Computed values

When KBeP(11-24) [P63/mmc, no. 194] is calculated with r²SCAN, the surface energy per unit area is 0.56 J m⁻². When Hg26O25(O3) [C2, no. 5] is calculated with HSE, the magnetization M is 0.00 μ_B/atom. When La3Sc2Al2BO12 [I41/acd, no. 142] is calculated with HSE, the calculated E_gap is 4.28 eV. We ran r²SCAN on TiVC [I-42d, no. 122] and found that its density ρ is 5.11 g cm⁻³, its formation energy with respect to competing phases is 69 meV atom⁻¹, its cohesion energy is 6.28 eV/atom and its density of states at the Fermi energy is 0.44 per eV per atom. When GeS [Pm] is calculated with r2SCAN+rVV10, the density ρ is 4.16 g cm⁻³, the formation energy with respect to competing phases is 40 meV atom⁻¹ and the cohesion energy is 3.83 eV/atom. Experiment gives GeS (Pnma) a cohesive energy of 715 kJ/mol (heats of formation). Experiment gives GeS (amorphous) a density of 3.31 g/cm³. When NdOsB4(041) [Pbam, no. 55] is calculated with r²SCAN, the surface energy per unit area is 2.14 J m⁻². We ran revTPSS on ScTiN [P4/nmm, no. 129] and found that its density ρ is 4.34 g cm⁻³ and its density of states at the Fermi energy is 0.59 per eV per atom. When Sc2(CN2)3 [R-3c] is calculated with r²SCAN, the bulk modulus B0 is 88 GPa. We ran r²SCAN on Tl2GeO3 [Pnma, no. 62] and found that its bulk modulus B0 is 19 GPa. We ran r²SCAN on Li2TiTeO6 [Pnn2, no. 34] and found that its bulk modulus B0 is 112 GPa. When CsSc4SiTe4 [R-3m] is calculated with r2SCAN+rVV10, the V/N is 27.9 Å^3/atom. When PdAl3 [Cmcm, no. 63] is calculated with r²SCAN, the V/N is 15.6 Å^3/atom. We ran HSE on RbLuO2 [R-3m, no. 166] and found that its calculated Eg^dir is 5.25 eV. When Hf13Ta2WC9N7 [P4/mmm, no. 123] is calculated with r²SCAN, the density ρ is 13.50 g cm⁻³, the cohesion energy is 7.88 eV/atom and the density of states at the Fermi energy is 0.29 per eV per atom. We ran HSE on ordered Mg0.5Zn0.5NH2F [P21, no. 4] and found that its calculated Eg^dir is 4.84 eV, its density ρ is 2.18 g cm⁻³ and its formation energy with respect to competing phases is 100 meV atom⁻¹. We ran a learned potential, on slabs that it relaxed and DFT didn't on Ti9Ge2N8 [P63/mmc] (face: (1 0 8)) and found that its Wulff-averaged surface energy from slabs optimized by a machine learning interatomic potential without DFT relaxation is 1.99 J m⁻², its Wulff area fraction of the main facet family from slabs relaxed with a machine-learning potential but not with DFT is 40 %, its equilibrium morphology flatness from MLFF-optimised slabs without DFT re-optimisation is 1.83, its equilibrium crystal shape (ECS) elongation from MLFF-relaxed slabs without DFT relaxation is 1, its Wulff shape sphericity (MLIP-relaxed slabs, no DFT relaxation) is 0.88 and its A({108})/A_total in the Wulff construction (slabs relaxed by MLIP only, not DFT) is 1 %. When CsBa2Nb3O10 [P4/mmm] is calculated with a learned potential, harmonic, on a structure that the potential relaxed and DFT didn't, the MLIP-predicted lowest ω_opt(Γ) (< 0 if imaginary) is 22 cm^-1, the MLIP highest zone-center phonon frequency without the non-analytical correction is 957 cm^-1, the minimum phonon frequency over cell-doubling q-points with a machine-learned interatomic potential (negative values denote imaginary frequencies) is -55 cm^-1, the frequency of the most unstable phonon mode with a machine-learned interatomic potential (negative, or 0 if all modes are stable) is -55 cm^-1 and the phonon ω_max (MLIP) is 957 cm^-1. We ran r²SCAN on the (0001) surface of Hf4AsN4Te [P-3m1] and found that its surface energy per unit area is 0.57 J m⁻². When Mg2Nb2CSe2Cl2(0001) [P-3m1, no. 164] is calculated with r2SCAN+rVV10, the surface energy per unit area is 0.12 J m⁻². We ran r²SCAN on CsRb3Lu4Hf4O16 [C2/m] and found that its V/N is 18.6 Å^3/atom. We ran r2SCAN+rVV10 on KLa3PdPtTe3 [P-3m1, no. 164] and found that its magnetization M is 0.00 μ_B/atom. When CsBi6NiGe4Te18 [P-3m1] is calculated with r2SCAN+rVV10, the density ρ is 5.30 g cm⁻³, the formation energy with respect to competing phases is 97 meV atom⁻¹, the cohesion energy is 2.92 eV/atom and the density of states at the Fermi energy is 0.31 per eV per atom. We ran derived from a search for surface states (r2SCAN) on MgGeP2 [Pna21, no. 33] (remark: may differ on a face or cut of like energy) and found that its surface band gap as a percentage of the bulk gap at the semi-local level is 88 %. When ordered In0.25Ga0.75Te [I422, no. 97] is calculated with HSE, the calculated Eg^dir is 0.20 eV.